Simulation summary

crystal	system	theory	remark	E_ads − E_ads(clean surface), positive if weaker [eV]
MoO2Br2 adsorbed on Mo(110) precovered with 3.6 C2H5 per nm²	1.12 nm² cell	RPBE//rev-vdW-DF2	the same calculation in rev-vdW-DF2 missed its lab check on clean surfaces; the layer rearranges into a higher form than its reference, and a lower one may exist; it may split as it lands	1.25
atomic Ru adsorbed on Ru(0001) precovered with 1.9 C6H6 per nm²	surface cell area 1.59 nm²	optB88-vdW//rev-vdW-DF2	the same calculation in rev-vdW-DF2 missed its lab check on clean surfaces; the clean surface's cell may differ in width	0.35